* hydroxylated monoclinic HfO2(-111), with 2.3 terminal OH and 2.3 bridging OH per nm², F atom (bonded to C, and to Hf of the surface) of intact adsorbed CF4, coverage 0.76 per nm²: PBEsol ΔSCF on r2SCAN+rVV10 geometries (remark: not checked against measurements) F 1s core-level shift (CLS) from the line of F bound to C in gas-phase CF4 -1.07 eV
* O(2×1)/Mo(110) with threefold-hollow adsorption at θ_O = 0.5, F atom (bonded to C, and to Mo of the surface; one of 3 alike) of intact adsorbed hexafluorobutadiene, θ = 0.89 nm⁻²: RPBE ΔSCF on r2SCAN+rVV10 geometries (remark: not checked against measurements; a bond of the surface opens) F 1s binding energy shift relative to F bonded to C in gas-phase C4F6 (1.31 Å from its heavy neighbor), with the adsorbate-free surface's work function added -3.83 eV
* bare Ru(0001), F atom (in F5W; bonded to W, and to Ru of the surface; F-W 2.04 Å, F-surface Ru 2.27 Å; one of 2 alike) of the adsorbed product of the step WF6 → WF5* + F*, coverage 0.99 per nm²: r2SCAN ΔSCF on r2SCAN+rVV10 geometries (remark: not checked against measurements; the product may have lower forms) F 1s XPS chemical shift referenced to F bonded to W in the free WF6 molecule after addition of the adsorbate-free surface's work function -4.72 eV, F 1s BE shift, initial-state part (adsorbate-free surface WF added, reference: F bonded to W in gas-phase WF6) -1.80 eV, final-state effect on the F 1s core-electron binding energy shift from F bonded to W in gaseous WF6, with energy scales aligned by adding the adsorbate-free surface's work function -2.92 eV
* amorphous SiO2 with 4.1 OH per nm², F atom (in a molecule with no bond to the surface; bonded to C; one of 3 alike) of intact adsorbed CF3COOH, coverage 0.69 per nm²: HSE06 ΔSCF on r2SCAN+rVV10 geometries (remark: not checked against measurements; one small patch, and a learned potential made the glass; the surface is metastable, as it has a lower form) F 1s core-level shift (CLS) from the line of F bound to C in gas-phase CF3COOH -0.79 eV